First-principles data

Compound	System	Functional	Remark	ΔBE(Hf 4f7/2) vs. the substrate peak [eV]
HfO2 (amorphous, 6.7 surface OH per nm²)	surface Hf atom (bonded to 7 O; 2.6 Å below the adsorbate-free surface's top heavy atom) beside intact adsorbed Hf(NMe2)4, surface coverage 0.84 nm⁻²	HSE06 ΔSCF on r2SCAN+rVV10 geometries	its lab check passed, but had no case like this; one small patch, and a learned potential made the glass; at best metastable, as a reacted form is lower; a bond of the surface opens; less sure for a transition metal in a compound	0.64